## rutile ruthenium dioxide
PBE results
density of states N(E) averaged over approximately EF ± 0.2 eV: 0.574 states/eV per atom